Computed values

Within r2SCAN, Nb2Co3Cu in No. 166 (remark: doubtful: the cells may be in different spin or electronic states, so their differences needn't come from the stated change) is found to have a single-crystal elastic constant C33 of 402.4 GPa and a single-crystal elastic constant C44 of 89.59 GPa.